Simulation summary

- TiSe2 (titanium diselenide) (P-31m, No. 162), element: Mg: the filling of voids (a learned potential's choice of filling) moles of Mg atoms taken up per mole of host formula units 0.33